Calculated properties

formula & symmetry & method & remark & mixing energy relative to BaSrTi2O6 and BaSrZr2O6 in the R3m structure [meV atom⁻¹] \\
\hline
BaSrZrTiO6 & F-43m, #216 & PBE+U & doubtful: the cell and its end members may not have kept one structure & -6.183 \\